DFT results

MgBe₃Po₂Te₂ (P4̄m2, #115) by r2SCAN+rVV10 -> theoretical density 5.74 g/cm³, energy above the convex hull of competing phases 43 meV atom⁻¹, cohesive energy of the solid 3.32 eV atom⁻¹
Pt₂Ga₂Al (P3̄m1, #164) by r2SCAN -> theoretical density 11.44 g/cm³, energy above the convex hull of competing phases 28 meV atom⁻¹, cohesive energy of the solid 4.92 eV atom⁻¹, density of states at the Fermi level 0.18 per eV per atom
BaAuSi (P213) by r2SCAN -> theoretical density 7.57 g/cm³, energy above the convex hull of competing phases 13 meV atom⁻¹, cohesive energy of the solid 4.07 eV atom⁻¹, density of states at the Fermi level 0.34 per eV per atom
TiTa₃S₆ (Cmcm, #63) by r2SCAN+rVV10 -> mean atomic volume 17.8 Å^3/atom
Cs₃C₁₄ (P3̄m1, #164) by r2SCAN+rVV10 -> theoretical density 3.46 g/cm³, energy above the convex hull of competing phases 11 meV atom⁻¹, cohesive energy of the solid 6.56 eV atom⁻¹, density of states at the Fermi level 0.27 per eV per atom
Pr₄Ni₂₅ (R3̄m, #166) by r2SCAN -> ΔH_f -0.14 eV atom⁻¹
CuZn₂AlTe₄ (I4̄2m, #121) by r2SCAN -> mean atomic volume 28.0 Å^3/atom
CsSr2GdSn12O16 (P3) by r2SCAN -> theoretical density 5.81 g/cm³, energy above the convex hull of competing phases 98 meV atom⁻¹, cohesive energy of the solid 4.67 eV atom⁻¹
Sc6Cu23 (Fm-3m) by r2SCAN -> ΔH_f -0.18 eV atom⁻¹
NaNiAsO₄ (R3̄, #148) by r2SCAN+U -> mean atomic volume 13.4 Å^3/atom
InAl₂Cl₇ (C2, #5), (1 0 0) face by r2SCAN -> surface energy γ 0.06 J m-2
Sr₅O₂(AsO₄)₂ (P42₁2, #90), (2 0 1) face by r2SCAN (remark: perhaps lowered by a distortion) -> surface energy γ 0.72 J m-2
β-zinc phosphate, (1 0 0) face by r2SCAN -> surface energy γ 0.56 J m-2
YAsO₄ (yttrium arsenate) (P2₁/c, #14) by r2SCAN -> theoretical density 5.10 g/cm³, energy above the convex hull of competing phases 54 meV atom⁻¹, cohesive energy of the solid 5.59 eV atom⁻¹; vs experiment: YAsO4 (chernovite (zircon type), I41/amd): density = 4.85 g/cm³
AuTaN₂ (P4₂/mcm, #132) by HSE06 -> calculated smallest direct gap 0.78 eV, calculated band gap with SOC 0.64 eV
Pd₃As (I4̄, #82), element: H by HSE06 -> average binding energy of interstitial H 0.27 eV, volume expansion upon H insertion 1.3 %, calculated bandgap of the H-filled structure 0.00 eV